Simulation summary

At the SCAN level, the (110) surface of AuCuIn in I4mm (9.6 Å film) (remark: doubtful) shows a work function of 4.62 eV. According to PET-MAD-S 1.6 (machine-learned potential), Mg3Zn2SSe4 in C2 has a polycrystalline shear wave velocity of 2.425 km s⁻¹ and an elastic Debye temperature θ_D of 279.9 K. At the SevenNet-0 (machine-learned potential) level, Ti4MoC5 in R-3m shows a formation enthalpy of -0.78 eV per atom. At the PBEsol level, the Cs4CrTe4(110) surface in I-42m (15.9 Å thick) shows a maximum spin magnetic moment on a single atom of 2.199 Bohr magnetons. At the SevenNet-0 (machine-learned potential) level, MgLaPd2 in R-3m shows a Voigt–Reuss–Hill shear modulus of 23.58 GPa, a VRH Young's modulus of 64.10 GPa, an elastic modulus C11 of 116.2 GPa, an elastic modulus C12 of 62.04 GPa, an elastic modulus C13 of 62.16 GPa and an elastic modulus C33 of 86.02 GPa. At the HSE06 level, NaIBr2 in P63/mmc shows a lattice parameter along the a axis of 4.657 angstrom, a c-axis lattice parameter of 16.45 angstrom, a calculated density of 3.330 g/cm3, a mean nearest-neighbor separation of 2.787 angstrom and a shortest interatomic distance d_min of 2.705 angstrom. According to HSE12s, the Ca3Pd2Sn3(010) surface in C2/m (4.6 Å thick) has a work function of 3.44 eV. According to OFR2, Pd-site In (In_Pd) (site 2 of 3) in Pd5AuAl6 in P2/m (1 in every 20 substituted) has a D(E) averaged from about 0.4 eV below to about 0.4 eV above E_F of 0.257 states/eV per atom. According to PBEsol, a thin (100)-oriented layer of Ta4Mo (~11 Å thick ({210} of the parent cubic lattice), outermost Ta replaced by Nb) has a mean nearest-neighbor separation of 2.703 angstrom, a z_max − z_min of the atomic positions of 9.813 angstrom and a separation between a replacement atom and the closest atom in the rest of the thin film of 2.671 angstrom. At the PET-OMat-S (machine-learned potential) level, As-site Be (Be_As) in TaAs (tantalum monoarsenide) in I41md (1 in every 18 substituted) shows a substitution energy of 2.41 eV. At the BLYP level, Pd substituting for Ca in scheelite-type CaMoO4 in I41/a (1 in 4) shows a net spin magnetic moment per cell of 2 Bohr magnetons and a maximum spin magnetic moment on a single atom of 1.164 Bohr magnetons. At the rVV10 level, Ga-site Ge (Ge_Ga) in GaS (gallium monosulfide) in R-3m (1 in every 14 substituted) shows a net spin magnetic moment per cell of 0.923 Bohr magnetons and a maximum spin magnetic moment on a single atom of 0.120 Bohr magnetons. At the optB88-vdW level, a neutral O self-interstitial (O_i) in Ag5Pb2O6 in P-31m (39-atom cell, chemical potentials of the pure elements) (remark: doubtful: it includes the strain energy of another functional's geometry) shows an E_form of 1.15 eV. At the PBEsol level, a thin (100)-oriented layer of Ti6RuFe (t_film ≈ 11 Å, surface ∥ parent {110}_tet, Co replacing the outermost Fe) shows a D(E) averaged from about 0.2 eV below to about 0.2 eV above E_F of 1.151 states/eV per atom. At the vdW-DF-C09 level, the (100) surface of Cs2NiBr5 in I4mm (11.3 Å film) shows an E_vac − E_CBM of 5.21 eV. According to N12, Mg-site Ag (Ag_Mg) in MgSc2Au in P4/mmm (1 in every 8 substituted) has a D(E) averaged from about 0.4 eV below to about 0.4 eV above E_F of 0.920 states/eV per atom. According to PBEsol, neutral S on the Se site (S_Se) (site 3 of 4) in SnGe2SSe2 in P1 (36-atom supercell) has an average outward displacement of the defect's nearest neighbors of -0.054 angstrom and a maximum change in position of a host atom of 0.112 angstrom. According to r²SCAN+rVV10, Zr-site Hf (Hf_Zr) (site 2 of 2) in Y4Zr3O12 in P-1 (1 in every 6 substituted) (remark: doubtful: it includes the strain energy of another functional's geometry) has a substitution energy of -0.15 eV. According to PBEsol, a neutral Mn-on-B antisite (next to 2 B, 2 Co, 4 Fe and 2 Mn) in MnFe6CoB4 in Cmm2 (36-atom cell, from the pure elements) (remark: doubtful) has an E_form of 2.55 eV. At the HISS level, La-site Ba (Ba_La) (3-fold site) in La5Ru2Zn in Fmmm (1 in every 20 substituted) shows a D(E) averaged from about 0.4 eV below to about 0.4 eV above E_F of 0.707 states/eV per atom. At the BEEF-vdW level, P-site C (C_P) (site 1 of 2) in ordered YP0.8Sb0.2 in R-3m (1 in every 12 substituted) shows a D(E) averaged from about 0.4 eV below to about 0.4 eV above E_F of 0.191 states/eV per atom. At the r²SCAN+D3(BJ)-ATM level, Mg2GeSiN4 in Pmn21 shows a formation enthalpy of -1.04 eV per atom. At the HSE06 level, Rh substituting for Al in Sr2AlNbO6 in Fm-3m (1 in 4) shows a calculated largest spacing between adjacent energy levels near the Fermi level of 3.945 eV and a calculated E_gap (HOMO-LUMO) of 3.945 eV. According to PBEsol, Sb-site In (In_Sb) in famatinite Cu3SbS4 (1 in every 4 substituted) has a D(E) averaged from about 0.4 eV below to about 0.4 eV above E_F of 0.410 states/eV per atom.